First-principles data

magnesium aluminum oxide spinel, lutetium-for-magnesium substitution, substitution level 1/8; TASK (remark: doubtful); total spin magnetic moment of the cell: 0.394 μB; max. atomic spin moment m$_{s}$: 0.030 μB
Ca2Al2Se5 (space group P-3m1), Zn substituting for Al, 1 in 8; r2SCAN+D3(BJ) (remark: doubtful: the moment doesn't fit the electron count, so bands are partly filled on this k-mesh); total spin magnetic moment of the cell: 0.556 μB; max. atomic spin moment m$_{s}$: 0.131 μB
thallium(I) molybdate (Tl$_{2}$MoO$_{4}$) (space group C2), lead-for-thallium substitution (6-fold site), substitution level 1/8; PBEsol (remark: doubtful); total spin magnetic moment of the cell: 0.500 μB; max. atomic spin moment m$_{s}$: 0.043 μB
Cs2TeI4 (space group I4/mmm), neutral Cs vacancy, 28-atom cell; r²SCAN; total spin magnetic moment of the cell: 1 μB; max. atomic spin moment m$_{s}$: 0.111 μB
ordered Hf$_{0.5}$Ti$_{0.5}$GeO$_{4}$ (space group Cm), neutral vacant germanium site (site 1 of 2), 36 atoms/cell; r2SCAN+rVV10; total spin magnetic moment of the cell: 4 μB; max. atomic spin moment m$_{s}$: 1.310 μB
chalcopyrite cadmium silicon arsenide, manganese-for-silicon substitution, dopant: Mn, 25%; LDA; total spin magnetic moment of the cell: 3 μB; max. atomic spin moment m$_{s}$: 3.057 μB
ScSe$_{2}$, zirconium-for-scandium substitution in a sheet, substitution level 1/12; r²SCAN; total spin magnetic moment of the cell: 1 μB; max. atomic spin moment m$_{s}$: 0.356 μB
M-yttrium tantalate (space group C2/c), molybdenum-for-yttrium substitution, substitution level 1/8; LDA; total spin magnetic moment of the cell: 3 μB; max. atomic spin moment m$_{s}$: 2.314 μB
InGa$_{2}$Al$_{4}$N$_{7}$ (space group R3m), neutral vacant aluminum site (site 3 of 4), 42 atoms/cell; PBEsol+SOC (remark: doubtful: the moment doesn't fit the electron count, so bands are partly filled on this k-mesh); total spin magnetic moment of the cell: 2.75 μB; max. atomic spin moment m$_{s}$: 0.434 μB; max. abs. orbital moment on a single atom: 0.001 μB
Ba2BiTaO6 (space group R-3), Ge substituting for Ta, 1 in 4; PBEsol (remark: doubtful); total spin magnetic moment of the cell: 0.970 μB
BaZnSe$_{2}$ (space group P4$_{2}$/m), antimony-for-zinc substitution, substitution level 1/8; HLE16; total spin magnetic moment of the cell: 0.981 μB; max. atomic spin moment m$_{s}$: 0.259 μB
ordered Mg$_{0.75}$Cd$_{0.125}$Zn$_{0.125}$O (space group C2/m), nitrogen-for-oxygen substitution (site 3 of 4), dopant: N, 6.25%; r2SCAN+rVV10; total spin magnetic moment of the cell: 1 μB; max. atomic spin moment m$_{s}$: 0.606 μB
germanium(IV) sulfide (GeS$_{2}$) (space group P4$_{2}$/nmc), cobalt-for-germanium substitution, substitution level 1/8; vdW-DF-cx (remark: doubtful: the moment doesn't fit the electron count, so bands are partly filled on this k-mesh); total spin magnetic moment of the cell: 3.224 μB; max. atomic spin moment m$_{s}$: 1.831 μB
Cu$_{3}$TaS$_{3}$Te (space group R3m), cobalt-for-copper substitution, substitution level 1/12; r²SCAN; total spin magnetic moment of the cell: 2 μB; max. atomic spin moment m$_{s}$: 1.840 μB
rutile stannic oxide, iridium-for-tin substitution, substitution level 1/8; LDA+U; total spin magnetic moment of the cell: 1.031 μB; max. atomic spin moment m$_{s}$: 0.593 μB
In2GaTeSe2, neutral Ga vacancy (next to 1 In, 2 Se and 1 Te) in a sheet, 36-atom cell; r²SCAN (remark: doubtful: the moment doesn't fit the electron count, so bands are partly filled on this k-mesh); total spin magnetic moment of the cell: 0.500 μB; max. atomic spin moment m$_{s}$: 0.076 μB
rock-salt strontium sulphide (space group Fm$\bar{3}$m), neutral hydrogen in an interstitial position, 32 atoms/cell; r2SCAN+D3(BJ)-ATM; total spin magnetic moment of the cell: 1 μB; max. atomic spin moment m$_{s}$: 0.488 μB
ZnInF$_{5}$ (space group C2/c), neutral vacant fluorine site (site 3 of 3), 28 atoms/cell; r2SCAN+D3(BJ)-ATM; total spin magnetic moment of the cell: 1 μB; max. atomic spin moment m$_{s}$: 0.172 μB
rock-salt CaO (space group Fm-3m), Au substituting for Ca, 1 in 16; LDA; total spin magnetic moment of the cell: 0.999 μB; max. atomic spin moment m$_{s}$: 0.398 μB
FeTeO$_{3}$F (space group P2$_{1}$/c), neutral vacant oxygen site (site 1 of 3), 48 atoms/cell; r²SCAN (remark: not the ground state); total spin magnetic moment of the cell: 38 μB; max. atomic spin moment m$_{s}$: 4.061 μB
Pu4SeS3 (space group Pm-3m), neutral S vacancy, 32-atom cell; HSEsol; total spin magnetic moment of the cell: 91.49 μB; max. atomic spin moment m$_{s}$: 5.144 μB
geikielite (magnesium metatitanate), iron-for-titanium substitution, substitution level 1/8; r2SCAN+rVV10 (remark: doubtful: the run may have ended in a false, metastable or unconverged electronic or spin state); total spin magnetic moment of the cell: 4 μB; max. atomic spin moment m$_{s}$: 3.328 μB
MnWN$_{2}$ (space group P6$_{3}$/mmc), antimony-for-tungsten substitution, substitution level 1/8; HSEsol (remark: doubtful: the cells may be in different spin or electronic states, so their differences needn't come from the stated change); total spin magnetic moment of the cell: 27.85 μB; max. atomic spin moment m$_{s}$: 3.602 μB
silver dicyanamide (AgC$_{2}$N$_{3}$) (space group Pnma), magnesium-for-silver substitution, substitution level 1/8; optB88-vdW (remark: doubtful); total spin magnetic moment of the cell: 0.000 μB; max. atomic spin moment m$_{s}$: 0.000 μB